{"compound": "Ag3Cu3Ti4", "space_group": "#38", "method": "DFT-HSE06", "remark": "not the ground state; doubtful: the cell and its end members may not have kept one structure", "energy of mixing from Ti2Cu3 and Ti2Ag3 in the I4/mmm structure [meV/atom]": 51.72}
{"compound": "Al2Ru3Ti", "space_group": "#123", "system": "neutral Ti-on-Al antisite (Ti(Al)), 24-atom host supercell", "method": "DFT-HSE06", "density of states within about 0.4 eV of the Fermi level [states/eV per atom]": 0.378}
{"compound": "CrMoP4", "space_group": "#8", "method": "PET-OMat-S (machine-learned potential)", "energy of formation [eV/atom]": -0.45}
{"compound": "Mg9Zr3ZnCu23", "space_group": "P31m", "method": "HISS", "density of states within about 0.4 eV of the Fermi level [states/eV per atom]": 0.331}
{"compound": "Pt2Si3", "space_group": "P63/mmc", "method": "rMS-RPBEl", "density of states within about 0.4 eV of the Fermi level [states/eV per atom]": 0.272}
{"compound": "SiO2", "space_group": "I-42d", "system": "Cd substituting for Si, 1 in 16", "method": "PBEsol+D3(BJ)", "remark": "doubtful: it includes the strain energy of another functional's geometry", "substitution energy [eV]": 10.65}
{"compound": "C4Hf5N", "space_group": "#87", "method": "N12", "density of states within about 0.2 eV of the Fermi level [states/eV per atom]": 0.158}
{"compound": "CSi8Sn", "space_group": "#8", "system": "neutral Si monovacancy (V(Si)) (site 7 of 8), 30-atom cell, μ_i = μ_i(pure element)", "method": "DFT-r2SCAN", "remark": "doubtful: a reported test of magnetic order or of stability may not show what is said of it", "defect formation energy [eV]": 1.06}
{"compound": "CRhTa2", "space_group": "#166", "system": "neutral Rh monovacancy (V(Rh)), 28-atom cell, μ_i = μ_i(pure element)", "method": "PET-OMAD-S (machine-learned potential)", "defect formation energy [eV]": 2.76}
{"compound": "Ir8Pt", "space_group": "#139", "system": "(101) slab, 6.9 Å thick layer", "method": "DFT-r2SCAN", "mean distance to the nearest neighbour [Å]": 2.580, "distance between the film's outermost nuclei [Å]": 5.371, "shortest distance between two atoms [Å]": 2.554}
{"compound": "Mg2CdTe3", "space_group": "Cc", "system": "(010) surface, 20.5 Å film", "method": "DFT-PBEsol", "calculated band gap [eV]": 1.93}
{"compound": "YCuMnTe3", "space_group": "Cmcm", "system": "sheet, 1 layer", "method": "DFT-HSE06", "ionization energy [eV]": 4.78}